Relaxed structures from a DFT study of these cases:
- MoCl5 adsorbed on a full inhibitor layer of butanethiol (bound by BuSH → C4H9S* + ½ H2; 6.5 per nm²) on bare NiAl(110)
- the reaction MoCl5 → MoCl4* + Cl* at a full inhibitor layer of butanethiol (bound by BuSH → C4H9S* + ½ H2; 6.5 per nm²) on bare NiAl(110)
- the reaction [C4H9S]* + MoCl5 → Cl* + [C4H9S]MoCl4 at a full inhibitor layer of butanethiol (bound by BuSH → C4H9S* + ½ H2; 6.5 per nm²) on bare NiAl(110)
- MoCl5 adsorbed on a full inhibitor layer of butanethiol (bound by BuSH → C4H9S* + ½ H2; 6.5 per nm²), less one molecule per cell, on bare NiAl(110)
- the reaction [C4H9S]* + MoCl5 → Cl* + [C4H9S]MoCl4 at a full inhibitor layer of butanethiol (bound by BuSH → C4H9S* + ½ H2; 6.5 per nm²), less one molecule per cell, on bare NiAl(110)
- the reaction MoCl5 → MoCl4* + Cl* at a full inhibitor layer of butanethiol (bound by BuSH → C4H9S* + ½ H2; 6.5 per nm²), less one molecule per cell, on bare NiAl(110)

They can include metastable forms and reference structures, such as a clean host or a free molecule. Learned potentials proposed many of the starting structures, and made any amorphous part.

A slab (Al32C20ClH45Ni32S5), relaxed in r2SCAN+rVV10 with the first 32 atoms held:
135
Lattice="11.4299 0 0 -5.7149 8.0822 0 0 0 32.5" pbc="T T F"
Al 1.429 0 6
Al 4.286 0 6
Al 7.144 0 6
Al 10.001 0 6
Ni 0 2.021 6
Ni 2.857 2.021 6
Ni 5.715 2.021 6
Ni 8.572 2.021 6
Al -1.429 4.041 6
Al 1.429 4.041 6
Al 4.286 4.041 6
Al 7.144 4.041 6
Ni -2.857 6.062 6
Ni 0 6.062 6
Ni 2.857 6.062 6
Ni 5.715 6.062 6
Ni 0 0 8.021
Ni 2.857 0 8.021
Ni 5.715 0 8.021
Ni 8.572 0 8.021
Al -1.429 2.021 8.021
Al 1.429 2.021 8.021
Al 4.286 2.021 8.021
Al 7.144 2.021 8.021
Ni -2.857 4.041 8.021
Ni 0 4.041 8.021
Ni 2.858 4.041 8.021
Ni 5.715 4.041 8.021
Al -4.286 6.062 8.021
Al -1.429 6.062 8.021
Al 1.429 6.062 8.021
Al 4.286 6.062 8.021
Al 1.419 0.031 10.036
Al 4.317 0.015 10.011
Al 7.16 0.039 9.986
Al 9.975 0.047 10.014
Al 1.412 4.039 9.983
Al -1.42 4.09 10.046
Al 4.312 4.07 9.987
Al 7.128 4.113 10.03
Ni 2.886 2.022 10.059
Ni 5.741 2.041 10.092
Ni -0.03 2.054 10.086
Ni 8.545 2.081 10.074
Ni -2.852 6.111 10.089
Ni 0.069 6.08 10.104
Ni 2.846 6.079 10.068
Ni 5.662 6.116 10.105
Ni 2.861 4.015 11.814
Ni 0.074 8.034 11.942
Ni 2.931 0.002 11.955
Ni 11.348 0.04 11.966
Ni 0.093 4.024 12.01
Ni -2.879 4.128 11.986
Ni 5.652 4.069 11.98
Ni 2.825 8.056 11.959
Al 1.423 1.996 12.06
Al 4.332 2.049 12.086
Al 9.933 2.097 12.08
Al 7.162 2.205 12.098
Al -1.381 6.078 12.075
Al -4.328 6.156 12.064
Al 1.498 6.035 12.169
Al 4.268 6.1 12.163
S 7.202 0.459 13.641
S 3.272 1.076 13.895
S -0.1 1.269 13.899
S -2.811 5.426 13.884
S 0.609 4.939 14.043
Cl 5.017 4.844 14.121
H 2.671 3.77 14.587
H -1.776 3.489 14.81
H 4.905 7.31 14.925
H -4.779 7.487 14.942
H -1.032 7.482 14.921
C 1.754 3.987 15.132
C 4.294 0.367 15.245
C -2.54 4.166 15.202
H 2.818 7.382 15.226
C 5.711 8.006 15.153
H 1.246 3.037 15.315
H 7.948 3.621 15.295
C 1.874 7.915 15.339
H 5.121 1.065 15.37
H 1.092 7.183 15.542
H 8.51 1.548 16.234
H 2.741 5.536 16.246
H -1.371 5.605 16.265
C 7.671 0.878 16.431
H 6.773 1.504 16.44
C 2.047 4.712 16.433
H -2.972 7.54 16.409
C 3.469 0.268 16.513
C -2.086 4.811 16.5
C -0.076 0.396 16.59
H 2.897 1.19 16.642
H 10.422 0.941 16.764
H 0.737 1.097 16.804
H 1.129 5.158 16.835
H -0.522 3.411 16.917
H -2.936 5.281 17.008
H 3.568 3.336 17.076
H 4.933 6.57 17.281
C -1.413 3.801 17.422
H -4.768 6.754 17.367
C 2.655 3.788 17.483
C 5.721 7.286 17.541
H -2.077 2.946 17.562
H -0.77 7.228 17.597
C 4.339 0.046 17.742
H 1.96 2.963 17.681
C 7.826 0.178 17.784
H 5.044 0.879 17.828
H 3.05 7.699 17.791
H 1.324 7.508 17.876
H 3.698 5.308 18.629
H -0.365 5.228 18.681
C -1.039 4.373 18.781
C 2.973 4.508 18.787
C 7.767 1.11 18.987
H 6.87 1.734 18.96
H 8.629 1.778 19.031
H -2.885 7.177 18.976
C 5.612 7.686 19.006
C -2.176 8.006 19.029
H 10.356 0.053 19.224
H 2.967 0.837 19.216
H 2.073 4.959 19.214
H 0.663 0.337 19.267
H -1.925 4.718 19.321
H -0.537 3.628 19.402
H 3.388 3.825 19.532
H 5.737 6.826 19.668
H 7.748 0.541 19.919
H -1.527 7.836 19.89

A slab (Al32C20Cl5H45MoNi32S5, net moment 1.7 μB), relaxed in r2SCAN+rVV10 with the first 32 atoms held:
140
Lattice="11.4299 0 0 -5.7149 8.0822 0 0 0 30" pbc="T T F"
Al 1.429 0 6
Al 4.286 0 6
Al 7.144 0 6
Al 10.001 0 6
Ni 0 2.021 6
Ni 2.857 2.021 6
Ni 5.715 2.021 6
Ni 8.572 2.021 6
Al -1.429 4.041 6
Al 1.429 4.041 6
Al 4.286 4.041 6
Al 7.144 4.041 6
Ni -2.857 6.062 6
Ni 0 6.062 6
Ni 2.857 6.062 6
Ni 5.715 6.062 6
Ni 0 0 8.021
Ni 2.857 0 8.021
Ni 5.715 0 8.021
Ni 8.572 0 8.021
Al -1.429 2.021 8.021
Al 1.429 2.021 8.021
Al 4.286 2.021 8.021
Al 7.144 2.021 8.021
Ni -2.857 4.041 8.021
Ni 0 4.041 8.021
Ni 2.858 4.041 8.021
Ni 5.715 4.041 8.021
Al -4.286 6.062 8.021
Al -1.429 6.062 8.021
Al 1.429 6.062 8.021
Al 4.286 6.062 8.021
Al 1.436 0.016 10.006
Al 7.162 0.031 10.013
Al 9.982 0.043 9.998
Ni -0.005 2.057 10.013
Al 1.432 4.052 10.022
Al 4.279 4.053 9.974
Al 7.138 4.074 10.018
Ni 5.683 6.06 10.03
Al -1.43 8.077 10.014
Ni 2.884 2.029 10.079
Ni 5.712 2.022 10.097
Ni 8.567 2.074 10.088
Al -1.411 4.075 10.06
Ni -2.864 6.083 10.097
Ni 0.045 6.076 10.119
Ni 2.867 6.073 10.111
Ni -0.013 0.054 11.879
Ni 2.895 3.979 11.917
Ni 5.647 4.039 11.927
Ni -0.011 8.001 11.93
Ni 8.605 0.021 11.987
Ni 8.535 4.086 11.984
Ni -2.869 8.044 11.974
Al 1.392 1.997 12.05
Al 4.313 1.986 12.115
Al -1.394 2.059 12.079
Al 7.164 2.161 12.106
Ni 0.087 4.011 12.054
Al -1.424 6.04 12.134
Al 7.063 6.117 12.085
Al 4.337 6.222 12.125
Al 1.518 6.06 12.158
S 7.137 0.438 13.617
S 4.305 4.436 13.65
S 3.179 1.041 13.912
S -2.894 5.312 13.896
S 0.468 5.081 13.997
H 2.051 3.46 14.84
H 9.619 1.132 14.944
H -1.746 3.462 14.86
H 3.836 7.475 14.858
H 5.68 3.026 15.008
H -1.276 7.376 15.032
C -2.566 4.077 15.238
C 4.096 0.286 15.332
H 7.967 3.455 15.307
C 4.891 3.731 15.275
C 1.216 3.999 15.287
C 9.202 0.25 15.448
C 7.695 0.314 15.396
H 4.965 0.925 15.495
H 0.435 3.271 15.522
H 4.038 3.176 15.669
H 6.212 5.335 15.809
H 1.493 7.503 15.789
H 7.29 1.187 15.913
C 5.369 4.787 16.244
H 5.99 7.582 16.166
H 2.454 5.458 16.251
H 0.171 1.23 16.428
H -1.375 5.436 16.376
H 4.577 5.52 16.42
C -2.218 4.758 16.545
C 1.611 4.806 16.508
H -3.24 7.541 16.468
C 3.202 0.27 16.557
H 2.615 1.194 16.594
C -0.151 0.261 16.823
H 0.789 5.47 16.801
C 9.764 0.173 16.86
H -3.055 5.379 16.872
H -1.046 3.117 17.288
H 3.724 7.329 17.345
H 2.786 3.244 17.426
H 6.603 3.438 17.39
H 9.352 0.967 17.48
C -1.866 3.754 17.64
C 5.779 4.137 17.565
C 1.978 3.93 17.705
H 0.286 0.144 17.816
C 4.016 0.155 17.838
H 8.717 3.085 17.819
H -1.105 7.316 17.83
H 4.748 0.967 17.863
H 4.956 3.521 17.943
H 1.123 3.297 17.966
H 6.987 5.792 18.287
C 6.175 5.148 18.631
H 3.263 5.385 18.668
H -0.625 5.102 18.815
Cl 7.141 1.069 18.905
C -1.475 4.427 18.948
C 2.398 4.763 18.906
H 5.341 5.799 18.898
C 3.165 0.214 19.097
H 2.578 1.136 19.133
H 1.598 5.434 19.222
H -3.251 7.459 19.154
H -2.302 5.014 19.352
H 6.508 4.638 19.536
H -1.2 3.686 19.701
H 2.665 4.136 19.758
H 3.795 0.181 19.986
Cl 9.949 0.144 20.313
Mo 7.911 0.657 21.169
Cl 0.593 7.161 21.333
Cl 7.431 2.806 21.635
Cl 8.648 0.257 23.312

A slab (Al32C20Cl5H45MoNi32S5, net moment 1.7 μB), relaxed in r2SCAN+rVV10 with the first 32 atoms held:
140
Lattice="11.4299 0 0 -5.7149 8.0822 0 0 0 30" pbc="T T F"
Al 1.429 0 6
Al 4.286 0 6
Al 7.144 0 6
Al 10.001 0 6
Ni 0 2.021 6
Ni 2.857 2.021 6
Ni 5.715 2.021 6
Ni 8.572 2.021 6
Al -1.429 4.041 6
Al 1.429 4.041 6
Al 4.286 4.041 6
Al 7.144 4.041 6
Ni -2.857 6.062 6
Ni 0 6.062 6
Ni 2.857 6.062 6
Ni 5.715 6.062 6
Ni 0 0 8.021
Ni 2.857 0 8.021
Ni 5.715 0 8.021
Ni 8.572 0 8.021
Al -1.429 2.021 8.021
Al 1.429 2.021 8.021
Al 4.286 2.021 8.021
Al 7.144 2.021 8.021
Ni -2.857 4.041 8.021
Ni 0 4.041 8.021
Ni 2.858 4.041 8.021
Ni 5.715 4.041 8.021
Al -4.286 6.062 8.021
Al -1.429 6.062 8.021
Al 1.429 6.062 8.021
Al 4.286 6.062 8.021
Al 1.434 0.019 10.007
Al 4.277 0 10.008
Al 7.159 0.03 10.011
Al 9.988 0.046 9.992
Ni 0.008 2.061 10.034
Al 1.431 4.059 10.024
Al 4.277 4.052 9.977
Al 7.141 4.076 10.007
Ni 5.685 6.061 10.03
Ni 2.861 2.034 10.089
Ni 5.716 2.026 10.082
Ni 8.577 2.077 10.085
Al -1.407 4.077 10.056
Ni -2.862 6.087 10.104
Ni 0.034 6.076 10.122
Ni 2.871 6.078 10.107
Ni -0.017 0.051 11.876
Ni 2.888 3.981 11.918
Ni 5.668 4.025 11.917
Ni -0.042 8.014 11.922
Ni 8.616 0.021 11.975
Ni 8.534 4.066 11.963
Ni -2.874 8.074 11.972
Al 1.388 1.999 12.125
Al 4.324 1.986 12.097
Al -1.394 2.059 12.083
Al 7.164 2.145 12.088
Ni 0.087 4.018 12.054
Al -1.44 6.049 12.147
Al 1.513 6.072 12.146
Al 7.063 6.125 12.079
Al 4.33 6.217 12.124
S 7.121 0.424 13.58
S 4.326 4.438 13.624
S 3.024 1.171 13.899
S -2.947 5.244 13.861
S 0.42 5.142 13.981
H 9.557 1.215 14.903
H -1.842 3.441 14.94
H 1.956 3.547 14.936
H 3.823 7.558 14.883
H 5.516 3.079 15.185
H -1.401 7.687 15.19
H 7.855 3.439 15.316
C 4.784 3.876 15.335
C -2.678 4.064 15.264
C 1.125 4.123 15.343
C 3.363 0.111 15.381
C 9.156 0.344 15.435
C 7.647 0.367 15.356
H -3.148 7.447 15.365
H 0.328 3.422 15.603
H 3.874 3.437 15.739
H 7.206 1.238 15.841
H 6.191 5.44 15.777
H 1.463 7.559 15.773
C 5.292 4.993 16.216
H 2.382 5.592 16.275
H 4.543 5.787 16.262
H -5.445 7.795 16.344
H 0.049 1.455 16.404
H -1.539 5.463 16.414
C 1.505 4.986 16.532
H 2.466 1.587 16.635
C -2.391 4.791 16.56
C 3.337 0.924 16.659
H 4.231 1.549 16.736
H -3.241 5.423 16.826
H 0.699 5.695 16.755
C 9.682 0.342 16.862
C -0.238 0.516 16.886
H 9.203 1.132 17.437
H -1.252 3.187 17.428
H 3.671 7.502 17.369
H 2.602 3.46 17.593
H 6.389 3.744 17.603
C 5.576 4.477 17.63
C -2.093 3.831 17.709
C 1.793 4.168 17.788
H -3.306 7.439 17.787
C 3.246 0.049 17.905
H 0.144 0.531 17.907
H 8.482 3.162 17.863
H 0.913 3.562 18.03
H 4.705 3.924 17.996
H -1.562 7.529 18
H 6.784 6.156 18.29
Cl 6.614 0.652 18.462
C 5.902 5.598 18.605
H 5.08 6.311 18.686
H 3.05 5.639 18.764
H -0.918 5.23 18.885
C -1.773 4.561 19.006
C 2.155 5.05 18.972
H 2.118 1.448 19.122
C 3.051 0.879 19.165
H 1.354 5.755 19.195
H 3.876 1.583 19.298
H -2.619 5.167 19.336
H 6.097 5.205 19.601
H -1.54 3.857 19.806
H 2.346 4.457 19.867
H 3.015 0.245 20.051
Cl 9.327 0.396 20.3
Mo 7.154 0.756 20.857
Cl 6.338 2.859 20.85
Cl -0.024 7.15 21.176
Cl 7.674 0.857 23.093

A slab (Al32C20H45Ni32S5), relaxed in r2SCAN+rVV10 with the first 32 atoms held:
134
Lattice="11.4299 0 0 -5.7149 8.0822 0 0 0 27.5" pbc="T T F"
Al 1.429 0 6
Al 4.286 0 6
Al 7.144 0 6
Al 10.001 0 6
Ni 0 2.021 6
Ni 2.857 2.021 6
Ni 5.715 2.021 6
Ni 8.572 2.021 6
Al -1.429 4.041 6
Al 1.429 4.041 6
Al 4.286 4.041 6
Al 7.144 4.041 6
Ni -2.857 6.062 6
Ni 0 6.062 6
Ni 2.857 6.062 6
Ni 5.715 6.062 6
Ni 0 0 8.021
Ni 2.857 0 8.021
Ni 5.715 0 8.021
Ni 8.572 0 8.021
Al -1.429 2.021 8.021
Al 1.429 2.021 8.021
Al 4.286 2.021 8.021
Al 7.144 2.021 8.021
Ni -2.857 4.041 8.021
Ni 0 4.041 8.021
Ni 2.858 4.041 8.021
Ni 5.715 4.041 8.021
Al -4.286 6.062 8.021
Al -1.429 6.062 8.021
Al 1.429 6.062 8.021
Al 4.286 6.062 8.021
Al 1.438 0.024 10.013
Al 7.165 0.034 10.008
Al 9.978 0.049 10.005
Ni -0.007 2.055 10.007
Al 1.432 4.05 10.033
Al 4.279 4.055 9.972
Al 7.135 4.08 10.014
Ni 5.68 6.069 10.019
Al -1.431 8.08 10.033
Ni 2.888 2.028 10.085
Ni 5.713 2.026 10.097
Ni 8.566 2.08 10.085
Al -1.408 4.08 10.06
Ni -2.863 6.088 10.09
Ni 0.048 6.078 10.112
Ni 2.867 6.074 10.107
Ni -0.015 0.069 11.887
Ni 2.912 3.96 11.931
Ni 5.638 4.044 11.929
Ni 0.026 8.003 11.938
Ni 2.831 0.008 12.022
Ni 8.579 0.03 12.006
Al 1.381 2.016 12.047
Ni 8.532 4.095 11.975
Al 4.328 1.96 12.128
Al -1.395 2.068 12.069
Al 7.166 2.173 12.097
Ni 0.081 4.04 12.076
Al 1.522 6.04 12.145
Al -1.438 6.068 12.112
Al 7.06 6.136 12.055
Al 4.337 6.244 12.1
S 7.146 0.478 13.661
S 4.314 4.485 13.651
S -2.898 5.251 13.887
S 3.183 1.073 14.01
S 0.476 5.103 14.035
H -1.691 3.426 14.816
H 2.092 3.479 14.823
H 3.902 7.53 14.92
H -0.934 7.566 14.898
H 5.694 3.088 15.013
H 9.629 1.181 15.057
C -2.531 4.009 15.2
H 8.025 3.353 15.268
C 4.928 3.824 15.265
C 1.252 3.999 15.282
C -1.815 8.065 15.31
C 7.716 0.296 15.428
C 9.224 0.275 15.523
H 0.489 3.25 15.515
H -2.581 7.307 15.481
H 4.074 3.299 15.694
H 6.299 5.404 15.753
H 1.543 7.45 15.777
H 7.279 1.137 15.975
C 5.441 4.894 16.203
H 2.51 5.419 16.276
H 5.014 1.448 16.43
H -1.334 5.339 16.352
H 4.667 5.652 16.35
H -5.386 7.649 16.41
C -2.196 4.685 16.513
C 1.65 4.785 16.519
C 4.197 0.739 16.59
H 0.126 1.298 16.558
H -3.023 5.334 16.815
H 0.836 5.468 16.794
H 3.316 1.33 16.868
C 9.745 0.175 16.954
C -0.169 0.341 16.996
H -1.079 3.03 17.297
H 6.644 3.575 17.404
H 3.738 7.294 17.389
H 2.777 3.211 17.463
H -0.304 7.278 17.477
H 9.27 0.939 17.578
C -1.885 3.693 17.627
C 5.82 4.282 17.552
C 1.975 3.907 17.723
H 8.676 3.049 17.795
C -1.158 7.906 17.755
H 4.98 3.686 17.925
H -1.99 7.222 17.949
H 0.219 0.302 18.017
H 1.105 3.287 17.965
H 7.046 5.929 18.279
C 6.205 5.314 18.605
H 3.276 5.319 18.726
H -0.623 5.019 18.785
H 5.374 5.993 18.808
H 5.752 1.257 18.864
C -1.49 4.371 18.932
C 2.386 4.724 18.941
C 4.885 0.608 19.019
H 1.594 5.417 19.238
H 4.045 1.245 19.31
H -2.302 4.992 19.315
H 6.483 4.834 19.545
H -1.234 3.64 19.702
H 2.612 4.086 19.798
H -0.607 8.028 19.858

A slab (Al32C20Cl5H45MoNi32S5, net moment 2.8 μB), relaxed in r2SCAN+rVV10 with the first 32 atoms held:
140
Lattice="11.4299 0 0 -5.7149 8.0822 0 0 0 30" pbc="T T F"
Al 1.429 0 6
Al 4.286 0 6
Al 7.144 0 6
Al 10.001 0 6
Ni 0 2.021 6
Ni 2.857 2.021 6
Ni 5.715 2.021 6
Ni 8.572 2.021 6
Al -1.429 4.041 6
Al 1.429 4.041 6
Al 4.286 4.041 6
Al 7.144 4.041 6
Ni -2.857 6.062 6
Ni 0 6.062 6
Ni 2.857 6.062 6
Ni 5.715 6.062 6
Ni 0 0 8.021
Ni 2.857 0 8.021
Ni 5.715 0 8.021
Ni 8.572 0 8.021
Al -1.429 2.021 8.021
Al 1.429 2.021 8.021
Al 4.286 2.021 8.021
Al 7.144 2.021 8.021
Ni -2.857 4.041 8.021
Ni 0 4.041 8.021
Ni 2.858 4.041 8.021
Ni 5.715 4.041 8.021
Al -4.286 6.062 8.021
Al -1.429 6.062 8.021
Al 1.429 6.062 8.021
Al 4.286 6.062 8.021
Al 1.413 0.012 10.034
Al 4.274 0.009 9.98
Al 7.174 0.004 9.993
Ni 5.75 2.017 10.04
Al 1.429 4.031 9.98
Al 4.307 4.04 9.986
Al -1.434 4.05 10.03
Al 7.156 4.05 10.017
Al 9.969 0.012 10.053
Ni -0.043 2.025 10.097
Ni 2.869 2.037 10.069
Ni 0.01 6.047 10.053
Ni -2.845 6.092 10.097
Ni 2.836 6.057 10.08
Ni 5.705 6.059 10.069
Ni 8.552 2.043 10.154
Ni 2.886 3.979 11.849
Ni 0.001 8.069 11.817
Ni 2.901 0.022 11.93
Ni 0.075 3.974 11.923
Ni 5.738 4.03 11.928
Ni -2.852 4.064 11.944
Al 4.275 6.079 12.023
Ni 5.673 8.028 11.991
Ni 8.46 0.008 12.079
Al 1.391 1.988 12.067
Al 4.367 2 12.078
Al -1.377 6.095 12.132
Al 1.431 6.081 12.102
Al 7.124 6.061 12.066
Al 7.11 1.978 12.202
Al 9.984 2.009 12.156
S 2.86 1.374 13.811
Cl 3.636 4.969 13.838
S 0.396 4.993 13.85
S -2.825 5.489 13.85
S 6.37 3.263 14.027
Cl 5.783 7.47 14.238
S 2.525 7.834 14.278
Cl -1.338 2.29 14.412
H 6.091 0.698 14.671
H 2.041 3.676 15.047
H 0.423 7.074 15.095
H -3.42 7.647 15.235
C 0.95 8.022 15.198
H 4.341 3.373 15.332
C 1.099 4.138 15.327
C 2.866 0.468 15.42
C 5.315 2.94 15.533
H 0.38 3.35 15.531
H -1.444 4.525 15.501
H 3.911 0.192 15.568
H 8.338 3.889 15.596
C -2.494 4.795 15.557
H 5.192 1.874 15.67
Mo 9.965 0.339 15.817
H 1.316 1.671 16.289
H 2.049 5.748 16.386
H 6.145 4.647 16.516
C 1.209 5.064 16.517
C 6.967 0.28 16.648
C 2.305 1.294 16.563
H 0.296 5.66 16.588
H 7.366 1.294 16.702
H 2.941 2.168 16.713
C 5.952 3.597 16.746
C -2.727 5.695 16.744
H -2.087 6.571 16.664
H -3.762 6.043 16.785
H 6.916 3.133 16.969
H 2.048 7.705 17.015
Cl 4.488 6.578 17.24
H 4.977 0.772 17.332
C 5.815 0.144 17.636
H -0.272 7.199 17.63
Cl 9.919 1.744 17.698
H 2.272 3.674 17.749
H 4.136 4.079 17.757
C 1.367 4.272 17.808
H -4.319 7.837 17.757
C 2.196 0.494 17.865
H 0.542 3.559 17.886
H -1.347 4.558 17.931
C 5.053 3.533 17.979
C -2.367 4.938 18.026
H -2.599 8.013 18.01
H 8.435 4.05 18.103
H 4.764 2.503 18.189
C 6.258 0.52 19.043
H 2.259 5.847 18.996
C 1.941 1.311 19.124
H 6.672 1.528 19.062
H 0.977 1.817 19.091
C 1.432 5.135 19.057
H 5.939 5.19 19.051
C 5.697 4.14 19.218
H 0.507 5.696 19.206
H 2.72 2.061 19.284
C -2.483 5.746 19.312
H -1.771 6.573 19.342
H -3.483 6.163 19.442
H 1.322 7.928 19.399
H 6.619 3.622 19.491
H 5.425 0.483 19.749
H 1.587 4.516 19.943
H 1.936 0.649 19.992
H 5.02 4.087 20.073
H -2.274 5.105 20.171

A slab (Al32C20Cl5H45MoNi32S5, net moment 2.8 μB), relaxed in r2SCAN+rVV10 with the first 32 atoms held:
140
Lattice="11.4299 0 0 -5.7149 8.0822 0 0 0 30" pbc="T T F"
Al 1.429 0 6
Al 4.286 0 6
Al 7.144 0 6
Al 10.001 0 6
Ni 0 2.021 6
Ni 2.857 2.021 6
Ni 5.715 2.021 6
Ni 8.572 2.021 6
Al -1.429 4.041 6
Al 1.429 4.041 6
Al 4.286 4.041 6
Al 7.144 4.041 6
Ni -2.857 6.062 6
Ni 0 6.062 6
Ni 2.857 6.062 6
Ni 5.715 6.062 6
Ni 0 0 8.021
Ni 2.857 0 8.021
Ni 5.715 0 8.021
Ni 8.572 0 8.021
Al -1.429 2.021 8.021
Al 1.429 2.021 8.021
Al 4.286 2.021 8.021
Al 7.144 2.021 8.021
Ni -2.857 4.041 8.021
Ni 0 4.041 8.021
Ni 2.858 4.041 8.021
Ni 5.715 4.041 8.021
Al -4.286 6.062 8.021
Al -1.429 6.062 8.021
Al 1.429 6.062 8.021
Al 4.286 6.062 8.021
Al 1.412 0.012 10.026
Al 4.278 0.01 9.98
Al 7.184 0.015 10.011
Ni 5.753 2.018 10.039
Al 1.409 4.032 9.984
Al 4.299 4.038 9.968
Al 7.164 4.044 10.016
Al -1.417 4.056 10.038
Al 9.967 0.015 10.051
Ni -0.057 2.025 10.122
Ni 2.86 2.034 10.064
Ni -2.841 6.085 10.097
Ni 0.016 6.059 10.06
Ni 2.82 6.059 10.074
Ni 5.709 6.054 10.061
Ni 8.576 2.049 10.166
Ni 5.721 -0.001 11.825
Ni 2.868 3.962 11.819
Ni 2.895 0.019 11.918
Ni 5.716 4.026 11.891
Ni -2.827 4.024 11.951
Ni 0.081 4.019 11.97
Al 4.272 6.09 11.985
Ni 5.676 8.032 11.968
Ni 8.494 0.035 12.118
Al 1.384 2.002 12.07
Al 4.363 1.996 12.08
Al 7.123 6.046 12.054
Al -1.388 6.107 12.128
Al 1.427 6.102 12.128
Al -1.428 2.026 12.244
Al 7.116 1.984 12.211
Cl 3.621 4.925 13.742
S 2.828 1.34 13.795
S -2.863 5.382 13.799
S 0.38 5.116 13.941
S 6.254 3.241 14.006
Cl 5.808 7.302 14.173
S 2.662 7.828 14.339
Cl -0.941 2.228 14.527
H 0.357 7.548 14.823
H 6.632 1.117 15.152
H 1.753 3.553 15.179
H -3.492 7.615 15.21
C 6.855 0.069 15.293
H 4.264 3.425 15.345
C 2.799 0.43 15.398
H 4.89 1.782 15.422
C 1.321 4.519 15.443
C 5.162 2.829 15.467
H 8.216 3.719 15.471
H -1.588 4.406 15.494
C -2.644 4.644 15.49
H 3.836 0.135 15.574
H 2.121 5.247 15.561
Mo 10.135 0.238 15.861
H 1.222 1.605 16.275
C 2.23 1.26 16.535
H -4.029 5.89 16.59
H 2.835 2.158 16.668
H -0.175 3.601 16.705
H 6.247 4.21 16.669
C 0.483 4.472 16.703
H -0.156 5.357 16.741
C -2.998 5.531 16.659
H -2.351 6.407 16.65
C 5.858 3.197 16.765
C 1.344 7.828 16.762
H 1.797 6.846 16.882
H 6.711 2.534 16.951
H 7.776 0.456 17.177
H 5.187 0.676 17.246
Cl 4.597 6.374 17.174
H -0.536 7.03 17.476
C 0.078 7.925 17.603
H 4.036 3.806 17.695
H -4.252 7.721 17.706
C 2.189 0.446 17.829
Cl 9.873 1.569 17.786
H 1.954 3.526 17.942
C 4.892 3.179 17.951
H 7.973 3.916 18.006
H -1.784 4.338 17.967
C 1.352 4.433 17.961
C -2.783 4.77 17.971
H 2.067 5.261 17.954
H -2.557 8.047 17.964
H 4.503 2.172 18.113
H 0.871 1.69 19.022
C 6.118 0.048 19.076
C 1.849 1.217 19.095
H 6.67 0.978 19.217
C 5.499 3.695 19.247
H 5.769 4.746 19.154
C -2.958 5.605 19.231
H 2.591 1.986 19.318
H -0.136 3.61 19.316
C 0.543 4.462 19.25
H -0.061 5.369 19.321
H -3.937 6.085 19.271
H -2.201 6.389 19.304
H 6.396 3.139 19.529
H 1.032 7.322 19.454
H 5.215 0.092 19.69
H 1.819 0.53 19.944
H 4.783 3.606 20.067
H 1.202 4.433 20.12
H -2.859 4.972 20.115
